Calculated properties

Formula  Space group  Case  Theory  Remark  Result
WNi4Al3  I4/mmm  +1% uniaxial strain along [001]  r2SCAN+rVV10  -  electronic density of states near the Fermi level (within about 0.2 eV) 0.517 states/eV per atom; E_strained − E_unstrained 0.545 meV atom⁻¹; uniaxial stress (tension positive) 1.376 GPa
MnSnPb intermetallic  No. 46  -  DFT (PBEsol)  -  electronic density of states near the Fermi level (within about 0.2 eV) 0.640 states/eV per atom; spin polarisation of the electronic states near the Fermi level -9.11 %; highest spin moment of any atom 2.727 Bohr magnetons
LuAg2  P6/mmm  -  WC  -  electronic density of states near the Fermi level (within about 0.2 eV) 0.626 states/eV per atom; mean magnitude of the group velocity on the Fermi surface 5.789 10⁵ m/s
Cu6Se  R-3m  -  r2SCAN meta-GGA  -  electronic density of states near the Fermi level (within about 0.2 eV) 0.223 states/eV per atom
ordered Zr₀.₅Ti₀.₅FeIrIn  No. 115  -  HLE17  -  electronic density of states near the Fermi level (within about 0.2 eV) 0.235 states/eV per atom
RhCu₂Al₄ intermetallic  No. 65  -  HSE06 hybrid DFT  -  electronic density of states near the Fermi level (within about 0.2 eV) 0.187 states/eV per atom
Ru₅Mn₃ intermetallic  No. 139  -  MS-B86bl  not the ground state  electronic density of states near the Fermi level (within about 0.2 eV) 0.982 states/eV per atom; spin polarisation of the electronic states near the Fermi level -5.13 %; highest spin moment of any atom 2.718 Bohr magnetons
Mo₃Rh₂Cu₃ intermetallic  No. 155  -  MS1  -  electronic density of states near the Fermi level (within about 0.2 eV) 0.751 states/eV per atom
hafnium gold nitride Hf₃AuN  No. 221  ε_biax = +2% in the (110) plane, all other strains zero  rVV10  -  electronic density of states near the Fermi level (within about 0.2 eV) 0.583 states/eV per atom; E_strained − E_unstrained 15.99 meV atom⁻¹; ⟨σ∥⟩ (tension positive) 6.989 GPa
ω-Ti  -  -  r2SCAN+rVV10  -  electronic density of states near the Fermi level (within about 0.2 eV) 0.831 states/eV per atom; mean magnitude of the group velocity on the Fermi surface 2.155 10⁵ m/s
zirconium selenide Zr₃Se₂  No. 139  at 3 GPa  HSE06+D3(BJ)  -  electronic density of states near the Fermi level (within about 0.2 eV) 0.300 states/eV per atom
YMn₂Al₂ intermetallic  No. 139  -  r2SCAN meta-GGA  not the ground state  electronic density of states near the Fermi level (within about 0.2 eV) 0.613 states/eV per atom; spin polarisation of the electronic states near the Fermi level -15.23 %; highest spin moment of any atom 3.683 Bohr magnetons
zirconium iron silicide Zr₂FeSi₂  No. 12  -  DFT-LDA  -  electronic density of states near the Fermi level (within about 0.2 eV) 0.565 states/eV per atom
Sc₂CoRh₃Sn₂ intermetallic  No. 69  -  optB88-vdW  -  electronic density of states near the Fermi level (within about 0.2 eV) 0.639 states/eV per atom
Rh5Al3  Cmmm  -  r2SCAN meta-GGA  -  electronic density of states near the Fermi level (within about 0.2 eV) 0.533 states/eV per atom
Ni₄AuIn intermetallic  No. 12  at 7.5 GPa  SCAN  -  electronic density of states near the Fermi level (within about 0.2 eV) 1.132 states/eV per atom